formula; space group; system; functional; remark; result
ScNi₅; F4̄3m; -; MVS; -; D(E) averaged from about 0.2 eV below to about 0.2 eV above E_F 1.353 states/eV per atom
MgLaAgSi₂; I4̄m2; -; r2SCAN meta-GGA; -; "D(E) averaged from about 0.2 eV below to about 0.2 eV above E_F 0.420 states/eV per atom; c-axis Drude plasma frequency 3.297 eV; direction-averaged ρλ 25.61 10⁻¹⁶ Ω m²; basal-plane resistivity scaling figure of merit (ρ_0λ) 28.68 10⁻¹⁶ Ω m²; c-axis resistivity scaling figure of merit (ρ_0λ) 21.09 10⁻¹⁶ Ω m²"
ScCuSi; P6₃/mmc; ε_biax = -1.6% in the (0001) plane; DFT-LDA; -; "D(E) averaged from about 0.2 eV below to about 0.2 eV above E_F 0.469 states/eV per atom; strain energy E_s 7.004 meV atom⁻¹; ⟨σ_∥⟩ (tension positive) -4.607 GPa"
ordered Ba₀.₅Sr₀.₅; Pm3̄m; -; DFT (PBEsol); -; "D(E) averaged from about 0.2 eV below to about 0.2 eV above E_F 1.333 states/eV per atom; average v_F 2.966 10⁵ m/s; VRH shear modulus G 6.46 GPa; Young's modulus E in the Hill approximation 16.15 GPa; C11 14.01 GPa; C12 9.11 GPa"
NbCu₂Al₃; P4/mmm; in the NbPd₂Al₃ lattice; DFT (PBEsol); -; "D(E) averaged from about 0.2 eV below to about 0.2 eV above E_F 0.416 states/eV per atom; Drude ħω_p (rms average over x, y and z) 5.179 eV; unscreened plasma energy in the basal plane 5.180 eV; c-axis Drude plasma frequency 5.178 eV; direction-averaged ρλ 11.47 10⁻¹⁶ Ω m²; basal-plane resistivity scaling figure of merit (ρ_0λ) 11.37 10⁻¹⁶ Ω m²"
L21 MnCo₂Al; -; ε_biax = +2.4% in the (111) plane; r2SCAN+rVV10; -; "D(E) averaged from about 0.2 eV below to about 0.2 eV above E_F 0.654 states/eV per atom; average v_F 1.900 10⁵ m/s; spin polarization P close to the Fermi level 13.08 %; highest spin moment of any atom 2.980 μ_B; strain energy E_s 18.61 meV atom⁻¹; ⟨σ_∥⟩ (tension positive) 10.26 GPa"
MgAgZn; P-6m2; -; vdW-DF3-opt2; -; "D(E) averaged from about 0.2 eV below to about 0.2 eV above E_F 0.275 states/eV per atom; average v_F 10.69 10⁵ m/s"
ScAlGe; Cmcm; -; DFT (PBEsol); -; "D(E) averaged from about 0.2 eV below to about 0.2 eV above E_F 0.311 states/eV per atom; Drude ħω_p (rms average over x, y and z) 3.914 eV; direction-averaged ρλ 19.78 10⁻¹⁶ Ω m²"
ordered GeS₀.₅SeTe₀.₅; P3m1; -; DFT-LDA; -; D(E) averaged from about 0.2 eV below to about 0.2 eV above E_F 0.419 states/eV per atom
ZnLa₂N₂; I4/mmm; -; optB86b-vdW; -; D(E) averaged from about 0.2 eV below to about 0.2 eV above E_F 0.365 states/eV per atom
CoAuIn; Imma; -; HSE06 hybrid DFT; -; "D(E) averaged from about 0.2 eV below to about 0.2 eV above E_F 0.414 states/eV per atom; VRH shear modulus G 56.09 GPa; Young's modulus E in the Hill approximation 145.0 GPa; VRH Poisson's ratio 0.293; polycrystalline longitudinal sound velocity 4.109 km s⁻¹; S-wave velocity of the polycrystalline material 2.225 km s⁻¹"
Ti₄C₂GeZn; P6̄m2; -; BEEF-vdW; -; D(E) averaged from about 0.2 eV below to about 0.2 eV above E_F 0.511 states/eV per atom
Pt₅Mg; P4/mmm; in the Pt₅Ag lattice; r2SCAN meta-GGA; -; D(E) averaged from about 0.2 eV below to about 0.2 eV above E_F 1.158 states/eV per atom
CdPb2As2; R-3m; -; rVV10; -; D(E) averaged from about 0.2 eV below to about 0.2 eV above E_F 0.309 states/eV per atom
Sn₂PtTe₆; P3̄m1; -; r2SCAN meta-GGA; doubtful; D(E) averaged from about 0.2 eV below to about 0.2 eV above E_F 0.301 states/eV per atom
WCu₂; I4/mmm; -; DFT (PBEsol); -; "D(E) averaged from about 0.2 eV below to about 0.2 eV above E_F 0.551 states/eV per atom; average v_F 5.518 10⁵ m/s"
C49 TiSi2; Cmcm; +1.5% uniaxial strain along [001]; r2SCAN+D3(BJ)-ATM; -; "D(E) averaged from about 0.2 eV below to about 0.2 eV above E_F 0.247 states/eV per atom; strain energy E_s 2.813 meV atom⁻¹; longitudinal stress in uniaxial tension (+) or compression (−) 4.266 GPa"
IrSnTe₄; C2/m; +4.5% strain along [001], no Poisson relaxation; rev-vdW-DF2; -; D(E) averaged from about 0.2 eV below to about 0.2 eV above E_F 0.494 states/eV per atom
ScRhGa₅; P4/mmm; -; DFT-LDA; -; D(E) averaged from about 0.2 eV below to about 0.2 eV above E_F 0.313 states/eV per atom
Ti₃VCN₃; Pmm2; -; DFT (PBEsol); -; "D(E) averaged from about 0.2 eV below to about 0.2 eV above E_F 0.427 states/eV per atom; VRH shear modulus G 205.8 GPa; Young's modulus E in the Hill approximation 503.0 GPa; VRH Poisson's ratio 0.222; polycrystalline longitudinal sound velocity 10.13 km s⁻¹; S-wave velocity of the polycrystalline material 6.055 km s⁻¹"
TaRuCo; P63/mmc; at 6 GPa; r2SCAN+rVV10; -; D(E) averaged from about 0.2 eV below to about 0.2 eV above E_F 0.591 states/eV per atom
NbTi₂Mo₅; I4/mmm; in the NbW₂Mo₅ lattice; r2SCAN+SOC; -; D(E) averaged from about 0.2 eV below to about 0.2 eV above E_F 1.057 states/eV per atom
IrPd3Cu4; P4/mmm; on the lattice of IrPd3Zn4; BLYP; -; D(E) averaged from about 0.2 eV below to about 0.2 eV above E_F 1.181 states/eV per atom
ZnSn2; Fm-3m; -; r2SCAN meta-GGA; doubtful: the k-mesh, or the interpolation on it, may be too coarse; "D(E) averaged from about 0.2 eV below to about 0.2 eV above E_F 0.153 states/eV per atom; average v_F 6.944 10⁵ m/s"
BiIn₃S₂Te₄; R3m; in the BiSc₃S₂Te₄ lattice; rVV10; -; D(E) averaged from about 0.2 eV below to about 0.2 eV above E_F 0.263 states/eV per atom
ScZrRuZn; F-43m; -; HSE06 hybrid DFT; -; D(E) averaged from about 0.2 eV below to about 0.2 eV above E_F 0.561 states/eV per atom
LaRu2SiAs; I4mm; at 6 GPa; rev-vdW-DF2; -; D(E) averaged from about 0.2 eV below to about 0.2 eV above E_F 0.420 states/eV per atom
Mg₂RuAl; P6₃/mmc; -; DFT (PBEsol); -; D(E) averaged from about 0.2 eV below to about 0.2 eV above E_F 0.462 states/eV per atom
ordered Ge₀.₅Si₂Sn₀.₅C₂; P3m1; -; r2SCAN-L; -; D(E) averaged from about 0.2 eV below to about 0.2 eV above E_F 0.113 states/eV per atom
AuSn; P2₁/m; -; DFT (PBEsol); -; "D(E) averaged from about 0.2 eV below to about 0.2 eV above E_F 0.419 states/eV per atom; average v_F 9.656 10⁵ m/s; Drude ħω_p (rms average over x, y and z) 8.178 eV; direction-averaged ρλ 8.894 10⁻¹⁶ Ω m²"
SrMgZnGa₂; I4̄m2; ε_biax = +1.5% in the (110) plane; vdW-DF-cx; -; "D(E) averaged from about 0.2 eV below to about 0.2 eV above E_F 0.440 states/eV per atom; strain energy E_s 3.195 meV atom⁻¹; ⟨σ_∥⟩ (tension positive) 1.482 GPa"
SnSi₂; Imma; under an applied pressure of 2 GPa; r2SCAN meta-GGA; -; D(E) averaged from about 0.2 eV below to about 0.2 eV above E_F 0.088 states/eV per atom